{"compound": "ClF adsorbed on bare Cu(111)", "system": "coverage 1.14 per nm², reacted: split into F (on Cu) and Cl (on Cu), 1 Cl-F bond opened", "method": "rev-vdW-DF2", "shortest bond from adsorbate Cl to surface Cu [Å]": 2.36}